Simulation summary

Crystal, Space group, System, Functional, Remark, Substitutional energy [eV]
TiCu2Al, Fm-3m, "Ni substituting for Al, 1 in 8", LDA, doubtful: it includes the strain energy of another functional's geometry, 0.7
MgSeO4, Pnma, "Ba_Mg defect, on 1 of 8 sublattice sites", r2SCAN+D3(BJ)-ATM, doubtful: the cell isn't fully relaxed, 0.4
GaAlAsSb, Cm, "Mg_Ga defect (site 1 of 3), on 1 of 9 sublattice sites", HSE06, doubtful: it includes the strain energy of another functional's geometry, 0.3
Hf2TiC3, P-3m1, "Si_C defect (site 3 of 4), on 1 of 24 sublattice sites", PET-MAD-S 1.6 (machine-learned potential), -, 3.5
Mg7Y3Ru, P6_3/mmc, "Ir_Ru defect, on 1 of 4 sublattice sites", PBEsol, -, -1.0
Cd2GeAs4, Pnma, "Sb_Cd defect, on 1 of 8 sublattice sites", HSE06, doubtful: it includes the strain energy of another functional's geometry, 1.8
Mg2Hg2ZnS5, Cm, "I substituting for S (next to 2 Hg, 1 Mg and 1 Zn), 1 in 15", LAK, doubtful: it includes the strain energy of another functional's geometry, 1.4
Ir3PtCu4, C2/m, "Mn substituting for Cu (next to 6 Cu and 6 Ir), 1 in 16", PBEsol, -, -0.8
Ta2Co, I4/mcm, "Bi_Ta defect, on 1 of 16 sublattice sites", BLYP, doubtful: it includes the strain energy of another functional's geometry, 2.2
ScI3, -, "Lu_Sc defect in a sheet, on 1 of 8 sublattice sites", r2SCAN, -, -0.4
GdNbO4, C2/c, "Au_Nb defect, on 1 of 4 sublattice sites", r2SCAN, -, 12.3
Sc2SiS, Cmcm, "As substituting for Si, 1 in 8", r2SCAN, -, -0.4
CoAl5, P-3m1, "Ga_Al defect (site 2 of 3), on 1 of 20 sublattice sites", r2SCAN, doubtful, 0.3
RbK4CuO2Se, P4/mmm, "Cs_Rb defect, on 1 of 4 sublattice sites", PBEsol, -, 0.1
Zr6InAl, Pm-3, "Ge substituting for Al, 1 in 4", LDA, doubtful: it includes the strain energy of another functional's geometry, -0.5
BaLaRu2Ge2, P4mm, "Ag_Ru defect, on 1 of 8 sublattice sites", MACE-MPA-0 (machine-learned potential), -, 0.9
Au3Ag2Zn2, C2/m, "Cu substituting for Zn, 1 in 8", HSE06, doubtful: it includes the strain energy of another functional's geometry, 0.4
Sr2Pd4PSb3, P-4m2, "Bi_Sb defect (4-fold site), on 1 of 12 sublattice sites", PBEsol, -, 0.6
Ba3ScIr2O9, P-3m1, "Y_Ba defect (site 1 of 2), on 1 of 6 sublattice sites", SevenNet-0 (machine-learned potential), -, -1.6
ZrNi2Si2, I4/mmm, "Ru_Si defect, on 1 of 10 sublattice sites", HSE06, -, 2.9
frankdicksonite (BaF2), -, "Cs_Ba defect, on 1 of 8 sublattice sites", WC, doubtful: it includes the strain energy of another functional's geometry, 6.7
Pd3Ag, Cmmm, "Zn substituting for Pd (next to 4 Ag and 8 Pd), 1 in 27", LDA, doubtful: it includes the strain energy of another functional's geometry, -1.4
Zr2InGa2, P4/mbm, "Ge substituting for Ga, 1 in 12", PBEsol, -, 0.0
LiLa2CuO2S2, P-4m2, "Cd_Cu defect, on 1 of 4 sublattice sites", SCAN, doubtful: it includes the strain energy of another functional's geometry, 1.7
pyrite-type PbO2, Pa-3, "Nb substituting for Pb, 1 in 16", r2SCAN-L, doubtful: it includes the strain energy of another functional's geometry, -6.8
Ni6CuAl5, C2/m, "Rh_Ni defect (next to 7 Al, 1 Cu and 6 Ni), on 1 of 12 sublattice sites", r2SCAN+rVV10, -, -0.7
Sr2AlNbO6, Fm-3m, "Zn_Al defect, on 1 of 4 sublattice sites", AM05, doubtful: it includes the strain energy of another functional's geometry, 6.2
AgAlO2, Pna2_1, "Ir_Ag defect, on 1 of 8 sublattice sites", SOGGA, doubtful: it includes the strain energy of another functional's geometry, 2.7
rhombohedral LaGaO3, -, "Sb_Ga defect, on 1 of 6 sublattice sites", PET-OMat-S (machine-learned potential), -, 3.2
hawleyite (CdS), -, "Si_S defect, on 1 of 16 sublattice sites", PBEsol, -, 4.2
ordered Sn0.5Ge0.5Se, P3m1, "Bi_Ge defect (site 2 of 3), on 1 of 9 sublattice sites", LDA, doubtful: it includes the strain energy of another functional's geometry, 0.3
ordered Sc3In0.5Ga0.5, P4/mmm, "Nb_Sc defect (next to 4 In and 8 Sc), on 1 of 24 sublattice sites", PBEsol, -, 0.6